Computed values

| Compound | Case | Method | Remark | Molybdenum 3d5/2 electron binding energy below the Fermi level after calibration against a single experimental peak [eV] | Mo 3d5/2 core-level shift with respect to the substrate line [eV] |
|---|---|---|---|---|---|
| Mo(110)-(2×1) with 0.5 ML of O in threefold hollow sites | surface Mo atom (bonded to O and 10 Mo, and to C of the adsorbate; 1.0 Å below the adsorbate-free surface's top heavy atom) beside intact adsorbed W(CO)6, areal coverage of 0.89 per square nanometer | PBEsol ΔSCF on r²SCAN+rVV10 geometries | its lab check passed, but had no case like this; at best metastable, as a reacted form is lower | 227.96 | 0.06 |